Mg2Br3Cl, sheet
functional: rSCAN
mixing enthalpy ΔH_mix with respect to MgCl2 and MgBr2 in the same 2D structure: 13.51 meV/atom

aluminium nitride (AlN) (Fm-3m, #225), (001)-oriented surface, 12.2 Å thick
functional: GGA-PBE
ionization potential (IP): 4.79 eV
expt.: AlN (P63mc): ionisation energy 9.5 eV (air-exposed epitaxial film, unchanged after sputter and anneal, synchrotron ARUPS)

GeHfO4 (P63mc, #186), (10-10)-oriented surface, 5.2 Å thick
functional: revPBE
ionization potential (IP): 5.43 eV

Na4CaCS (P-6m2, #187), Cl on the S site (Cl_S), 1-in-4 replacement
functional: GGA-PBEsol
lattice parameter a: 4.509 Å
c-axis length: 8.746 Å
average distance from the dopant site to its 8 nearest neighbors: 3.044 Å
per-atom volume change ΔV/V0: 2.286 %

In3Ga3TeSe5 (Pm, #6)
functional: GGA-PBE
E_form: -0.36 eV/atom

Al2PSb (R3m, #160), (11-20)-oriented surface, 6.2 Å thick
functional: WC
E_vac − EF: 5.21 eV

NiTiCl6 (R3, #146), ultrathin sheet, 1 layer thick
functional: PBE+D3(BJ)
⟨dNN⟩: 2.356 Å
vertical height h between the lowest and highest atoms: 2.720 Å
lattice parameter a: 6.002 Å

Ti4W2NbMoSi8 (Amm2, #38)
functional: GGA-PBEsol
remark: doubtful: it includes the strain energy of another functional's geometry
E_form: -0.43 eV/atom